Computed values

Al₈Cu₃Ir in C2, monoclinic / DFT (PBEsol) / DOS near EF (about ±0.4 eV): 0.352 states/eV per atom
Pt2GeSi in P21 / DFT-LDA (remark: doubtful: it includes the strain energy of another functional's geometry) / ΔHf: -0.41 eV per atom
LaTeCl in P4/nmm, tetragonal, -3.6% strain applied along the [110] axis / SCAN / V/N: 28.1 A^3/atom
Al₃NPAs in Imm2, orthorhombic / DFT (PBEsol) / K0: 102 GPa
HgMg₃STe₃ in Pmm2, orthorhombic, -0.5% strain applied along the [100] axis / DFT (PBE) / calculated energy gap: 1.15 eV
Sr2CrHfO6 in Fm-3m / DFT (PBEsol) / ΔHf: -3.00 eV per atom
V₃Al₃N₈ in P6̄, hexagonal / DFT-LDA / DOS near EF (about ±0.4 eV): 0.169 states/eV per atom
purple plague (AuAl2) in Fm-3m, +1.5% uniaxial strain along [001], other dimensions held / DFT (PBE) (remark: without LO-TO splitting) / maximum zone-center phonon frequency (no LO-TO splitting): 248 cm-1
ZnMg₂O₃ in C2/c, monoclinic / DFT (PBE) / V/N: 9.8 A^3/atom
NbHfSiGe in Pmm2, orthorhombic / DFT (PBE) / V/N: 17.5 A^3/atom
CoSi₂ in I4/mmm, tetragonal / DFT (PBEsol) / mass density: 5.444 g/cm^3 / average distance from each atom to its closest neighbor: 2.320 Å / a: 3.169 Å / unit cell dimension c: 6.992 Å / minimum nearest-neighbour distance for Co: 2.341 Å [measured: CoSi2 (cubic, Fm-3m): density 4.954 g/cm³]
Hf5VCN5 in P3m1, at 8 GPa / MACE-MPA-0 (machine-learned potential) / V/N: 11.0 A^3/atom
4H-ZnS, under biaxial strain of -1.5% in the (0001) plane / r2SCAN meta-GGA / a: 3.751 Å / unit cell dimension c: 12.57 Å / mass density: 4.225 g/cm^3 / average distance from each atom to its closest neighbor: 2.315 Å / minimum first-shell coordination distance d_min of Zn: 2.314 Å / longest Zn–neighbour distance in the first coordination sphere: 2.328 Å [measured: unstrained ZnS (4H, P63mc): a = 3.82, c = 12.48 Å; unstrained ZnS (phase not stated): density 4.09 g/cm³ (300 K)]
antiperovskite InSc₃C / DFT-LDA (remark: doubtful) / DOS near EF (about ±0.2 eV): 0.165 states/eV per atom
ordered GaSe₀.₅S₀.₅ in P6̄m2, hexagonal, -1.5% biaxial strain parallel to (0001), zero out-of-plane strain / PBE+D3(BJ) / calculated energy gap: 1.32 eV
wurtzite BN, under biaxial strain of +0.75% in the (0001) plane / DFT-LDA / average electron effective mass: 0.42 m_e
ordered AlP₀.₅Sb₀.₅ in R3m, rhombohedral, under biaxial strain of -1% in the (0001) plane / DFT (PBEsol) / calculated energy gap: 0.30 eV
TiNbSr₂O₆ in P4/mmm, tetragonal, under biaxial strain of +1.5% in the (100) plane / PET-OMAD-S (machine-learned potential) / strain energy: 6.534 meV/atom / mean in-plane stress (negative in compression): 5.436 GPa
spinel V₂LiO₄, Imma symmetry before relaxation / r2SCAN meta-GGA (remark: doubtful: it includes the strain energy of another functional's geometry) / ΔE relative to P21/m: -77.62 meV/atom
ordered Sc₀.₅In₀.₅N in R3̄m, rhombohedral / SevenNet-l3i5 (machine-learned potential) / V/N: 12.4 A^3/atom
Sr4Fe6MoO16 in Fmm2 / PBE+U / maximum local spin moment: 4.200 Bohr magnetons
CdV₂Sc₂Mg in Cmmm, orthorhombic, under biaxial strain of +0.8% in the (001) plane / DFT (PBEsol) / V/N: 18.7 A^3/atom
ordered WSe₀.₂₅S₁.₇₅ in Cm, monoclinic, under biaxial strain of -1% in the (100) plane / r2SCAN+D3(BJ) / harmonic mean of the directional hole effective masses: 0.712 m_e / strain energy: 3.870 meV/atom / mean in-plane stress (negative in compression): -3.243 GPa
Cd2HgCl6 in Immm / DFT-LDA (remark: doubtful) / harmonic mean of the directional hole effective masses: 1.082 m_e